formation of HI* and Al* from AlI* and H* on Mo(110) by RPBE//rev-vdW-DF2 (remark: this method puts whole depositions too far uphill) → ΔE_rxn (species adsorbed separately) 1.89 eV